First-principles data

r2SCAN run on Sr3CuPtO6 (No. 15) finished: shear modulus μ = 54.9 GPa, E = 141 GPa, Poisson's ratio (μ) = 0.28, mass per unit volume = 6.74 g/cc, bulk modulus of elasticity = 107 GPa, elastic anisotropy index Aᵁ = 0.30
r2SCAN run on Pt7InBi2P2 (No. 139) finished: imaginary dielectric function ε2 (interband only) at 0.5 eV = 52, imaginary dielectric function ε2 (interband only) at 0.75 eV = 38, imaginary dielectric function ε2 (interband only) at 1 eV = 34, imaginary dielectric function ε2 (interband only) at 1.25 eV = 36, imaginary dielectric function ε2 (interband only) at 1.5 eV = 39, imaginary dielectric function ε2 (interband only) at 2 eV = 32
r2SCAN run on Ca3CuIn3Sn2 (No. 189) finished: C11 = 90.2 GPa, C12 = 36.2 GPa, C13 = 26.6 GPa, C33 = 91.3 GPa, C44 = 38.3 GPa
r2SCAN run on Pt2CuGe4 (No. 166) finished: formation energy from the elements = -0.21 eV per atom
r2SCAN run on La2Pd4GaSi3 (P-4m2) finished: ρ × λ (worst axis) = 33.0 ×10⁻¹⁶ Ω m²
r2SCAN run on Zn2(TeO3)F2 (Pnma) finished: bulk modulus B0 = 82 GPa
r2SCAN+U run on Cu2AsO4 (No. 141) finished: width of the hyperbolic region = 0.83 eV, mean ε2 over 800–2500 nm (interband only, no Drude term) = 0.30
r2SCAN+rVV10 run on Y5CTe5 (C2/m) finished: distance between the nearest yttrium and carbon atoms = 2.51 Å, distance between the nearest yttrium and tellurium atoms = 2.99 Å
r2SCAN run on LiSr4Si4N8F (No. 104) finished: me* (∥ ab) = 0.60 m_0, c-axis electron effective mass = 1.3 m_0
r2SCAN run on DyNiGe (No. 62) finished: ρ × λ (worst axis) = 22.0 ×10⁻¹⁶ Ω m²
r2SCAN run on V3Cr2Pd (No. 123) finished: N_3d(EF) of V in states/(eV·V atom) = 1.04, N_3d(EF) of Cr in states/(eV·Cr atom) = 0.40, N_4d(EF) of Pd in states/(eV·Pd atom) = 0.39
r2SCAN run on BaNi2Si2 (No. 129) finished: imaginary dielectric function ε2 (interband only) at 0.5 eV = 26, imaginary dielectric function ε2 (interband only) at 0.75 eV = 16, imaginary dielectric function ε2 (interband only) at 1 eV = 23, imaginary dielectric function ε2 (interband only) at 1.25 eV = 16, imaginary dielectric function ε2 (interband only) at 1.5 eV = 15, imaginary dielectric function ε2 (interband only) at 2 eV = 14
r2SCAN run on Ag2BO2F (Cmcm) finished: distance between the nearest boron and oxygen atoms = 1.34 Å, distance between the nearest boron and fluorine atoms = 1.39 Å, distance between the nearest silver and oxygen atoms = 2.11 Å
r2SCAN run on BaPtIn2 (No. 63) finished: Bader volume averaged over Ba sites = 27.9 Å3, Bader volume averaged over Pt sites = 27.8 Å3, Bader volume averaged over In sites = 26.3 Å3
r2SCAN with spin–orbit coupling run on Cs2LiMnCl6 (No. 12) finished: MCA constant = 0.23 MJ/m³, E_MCA = 0.38 meV per magnetic atom, spin-only magnetisation = 0.18 T
r2SCAN run on Sc3PtO (No. 63) finished: imaginary dielectric function ε2 (interband only) at 3 eV = 6.1, imaginary dielectric function ε2 (interband only) at 5 eV = 8.2